compound  space group  functional  result
SnCsBO3  P2_13  r²SCAN  electric field gradient (EFG) Vzz at boron nuclei 2.59 ×10²¹ V/m²; EFG asymmetry (B) 0.00; B NQCC (absolute value) 2.54 MHz; B NQR frequency ν_NQR (highest line) 1.27 MHz; electric field gradient (EFG) Vzz at oxygen nuclei 5.82 ×10²¹ V/m²; EFG asymmetry (O) 0.38
AgLa2C2  C2/c  r²SCAN  electric field gradient (EFG) Vzz at carbon nuclei -4.41 ×10²¹ V/m²; EFG asymmetry (C) 0.03